DFT results

[HSE] Ag₃BiSe₄ [No. 121] (remark: doubtful: it includes the strain energy of another functional's geometry): energy relative to the Pc structure = -66.92 meV/atom